We ran hybrid DFT (HSE06) on a vacancy of C next to a vacancy of C in C (space group Fd-3m) (charge 0, spin 1, about C2 symmetry, nucleus: C with 4 C at 1.54 to 1.57 Å, 3.86 Å from the atom with the most spin, mean of 2 alike) (remark: the ground state is unsure; may be spin-contaminated) and found that its carbon-13 contact hyperfine coupling is 12.6 MHz, its axial component b of the carbon-13 hyperfine tensor (A∥ = a + 2b) is 1.97 MHz, its atomic spin population (Voronoi partitioning) is 0.029 electrons, its s-orbital spin population in the atom's PAW sphere is 0.004 electrons and its l = 1 component of the spin population in the atom's PAW sphere is 0.018 electrons. We ran PBEsol on HSE06 geometries on a silicon–carbon divacancy (V$_\text{Si}$–V$_\text{C}$) in 3C-silicon carbide (space group F-43m) (3C polytype, charge +1, spin 3/2, about C3v symmetry, nucleus: C with 3 Si at 1.84 to 1.85 Å, with the most spin, mean of 3 alike) (remark: a state with opposed spins is lower; not HSE06's ground state) and found that its carbon-13 contact hyperfine coupling is 29.3 MHz, its axial component b of the carbon-13 hyperfine tensor (A∥ = a + 2b) is 19.1 MHz and its atomic spin population (Voronoi partitioning) is 0.691 electrons.